Simulation summary

[rev-vdW-DF2] the reaction HCOOH* → CHOH* + O* on Rh(211) precovered with 2.8 CH2CHCH2 per nm², 1.07 nm² cell (remark: this method missed its lab check on clean surfaces' barriers; the barrier may be too high, as the path starts above the reactants' lowest state; the layer rearranges into a higher form than its reference, and a lower one may exist): barrier height from the adsorbed reactant to the transition state = 1.11 eV, ETS relative to the gas-phase reactant = 0.53 eV, TS energy shift, covered minus clean surface, gas-referenced = 0.63 eV
[optB88-vdW//rev-vdW-DF2] reaction Ru(cyclo[CH2CHCHCHCHCH])(PhEt)* → Ru(PhEt)* + cyclo[CH2CHCHCHCHCH]* on Ru(0001), PhEt: ethylbenzene (remark: the same calculation in rev-vdW-DF2 missed its lab check; an adsorbate's ring lies on the surface, and has nearly left its metal; only an estimate, as no saddle converged): barrier height from the adsorbed reactant to the transition state = 0.21 eV
[r²SCAN+rVV10//rev-vdW-DF2] reaction TiI4* → TiI3* + I* on Al-terminated γ-TiAl(110) precovered with 8.8 CH3 per nm², slab cell with a surface area of 1.37 nm² (remark: the same calculation in rev-vdW-DF2 missed its lab check on clean surfaces' barriers; the surface itself rearranges; the energy of spin polarization is rev-vdW-DF2's; the layer rearranges into a lower form than its reference; the layer has a lower arrangement that the search missed; counts from the reactant's rearranged layer; the search may have missed a lower arrangement of the layer; may include a further rebuilding of the surface; the layer is metastable; the slab's lower magnetic state isn't used; DFT didn't follow the whole path): barrier height from the adsorbed reactant to the transition state = 0.46 eV
[RPBE//rev-vdW-DF2] the reaction HCOOH* → CHOH* + O* on Mo(321) precovered with 2.4 (Cp) per nm², 1.67 nm² cell (remark: the layer has a lower arrangement that the search missed): barrier height from the adsorbed reactant to the transition state = 0.22 eV, Ea of the reverse step, with the products adsorbed apart as the reference = 1.30 eV
[rev-vdW-DF2] NH₂* → NH* + H* on η2-CuAl(001) (Al/Cu-terminated, axis convention b < c < a) (remark: this method missed its lab check): barrier height from the adsorbed reactant to the transition state = 1.53 eV
[optB88-vdW//rev-vdW-DF2] the reaction Ni(tmeda)(CH3)Cl* → Ni(tmeda)Cl* + CH3* on Al-terminated Ni2Al3(10-11), tmeda: tetramethylethylenediamine (remark: the same calculation in rev-vdW-DF2 missed its lab check; a bond is so stretched that an adsorbate may be little more than its pieces): barrier height from the adsorbed reactant to the transition state = 0.33 eV
[rev-vdW-DF2] reaction Ti(N(CH3)2)3(Cp)* → Ti(CH3NCH2)(N(CH3)2)2(Cp)* + H* on Si-terminated C54-TiSi2(111) precovered with 2.8 (Cp) per nm², slab cell with a surface area of 1.82 nm² (remark: this method missed its lab check on clean surfaces' barriers): barrier height from the adsorbed reactant to the transition state = 1.03 eV, ETS relative to the gas-phase reactant = 0.34 eV
[rev-vdW-DF2] surface reaction SiBr₃I_ads → SiBr₂I_ads + Br_ads on tetragonal MoSi₂(110) terminated by both Mo and Si atoms (remark: this method missed its lab check; the barrier may be too low, as DFT didn't follow the whole path): barrier height from the adsorbed reactant to the transition state = 0.31 eV, ETS relative to the gas-phase reactant = -2.45 eV
[optB88-vdW//rev-vdW-DF2] reaction H₂* → 2 H* on Al-terminated RuAl(100) precovered with 14.9 Al per nm², slab cell with a surface area of 1.07 nm² (remark: the same calculation in rev-vdW-DF2 missed its lab check on clean surfaces' barriers; the layer is metastable): barrier height from the adsorbed reactant to the transition state = 0.69 eV, Ea of the reverse step, with the products adsorbed apart as the reference = 0.97 eV, ETS relative to the gas-phase reactant = 0.62 eV, TS energy shift, covered minus clean surface, gas-referenced = -0.24 eV
[RPBE//rev-vdW-DF2] SiH₃Cl* dissociation to SiH₃* + Cl* on the Ni/Si termination of NiSi(111), Cp-precovered at 1.9 nm⁻², slab cell with a surface area of 1.54 nm² (remark: an adsorbed state may be short-lived; the reactant is unbound in this method, so this means little): barrier height from the adsorbed reactant to the transition state = 0.26 eV
[RPBE//rev-vdW-DF2] WOF₄* → WOF₃* + F* on Si-terminated tetragonal WSi₂(112) with 14.5 preadsorbed Si atoms/nm², slab cell with a surface area of 1.24 nm² (remark: an adsorbed state may be short-lived; the search may have missed a lower arrangement of the layer): barrier height from the adsorbed reactant to the transition state = 0.53 eV
[r²SCAN+rVV10//rev-vdW-DF2] Si₃H₈(ads) → SiH₃SiHSiH₃(ads) + H(ads) on Si-terminated PtSi(011), axes b < a < c, at an Si precoverage of 15.8 nm⁻², slab cell with a surface area of 1.58 nm² (remark: the same calculation in rev-vdW-DF2 missed its lab check on clean surfaces' barriers; the surface itself rearranges; the search may have missed a lower arrangement of the layer): barrier height from the adsorbed reactant to the transition state = 0.60 eV, ETS relative to the gas-phase reactant = 0.07 eV, TS energy shift, covered minus clean surface, gas-referenced = 0.49 eV
[rev-vdW-DF2] reaction Ti(CH3)2(Cp)* → Ti(CH3)2* + (Cp)* on Si/Ti-terminated Ti5Si3(0001) (remark: this method missed its lab check; the program warned about an electronic state; the saddle has no imaginary mode on a rigid slab; the barrier may be far too high, as the path may not begin at the reactant's lowest pose; an earlier saddle may be higher): barrier height from the adsorbed reactant to the transition state = 0.53 eV
[RPBE//rev-vdW-DF2] the reaction SiH3N(CH3)2* → SiH2N(CH3)2* + H* on Si-terminated TaSi2(10-12) precovered with 7.9 Cl per nm², 1.53 nm² cell (remark: the surface itself rearranges; the layer rearranges into a higher form than its reference, and a lower one may exist; an adsorbed state may be short-lived; it may split as it lands; the layer has a lower arrangement that the search missed; may include a further rebuilding of the surface; the reactant is unbound in this method, so this means little): barrier height from the adsorbed reactant to the transition state = 0.22 eV
[rev-vdW-DF2] (CH₃)₃CNH₂* → CH₃C(CH₂)(CH₃)NH₂* + H* on Ir(111) at an hfac precoverage of 1.9 nm⁻², 1.61 nm² cell, hfac: hexafluoroacetylacetonate (remark: this method missed its lab check on clean surfaces' barriers): barrier height from the adsorbed reactant to the transition state = 0.59 eV
[RPBE//rev-vdW-DF2] the reaction SiCl4* → SiCl3* + Cl* on Si-terminated IrSi(011) (axes b < a < c) precovered with 7.6 Cl per nm², 1.57 nm² cell (remark: the barrier may be too high, as the path starts above the reactants' lowest state; the layer rearranges into a higher form than its reference, and a lower one may exist; the reactant is unbound in this method, so this means little): barrier height from the adsorbed reactant to the transition state = 3.95 eV